compound & space group & method & density of states within about 0.2 eV of the Fermi level [states/eV per atom] \\
\hline
BiInO$_2$ & P6$_3$/mmc & r²SCAN+D3(BJ) & 0.129 \\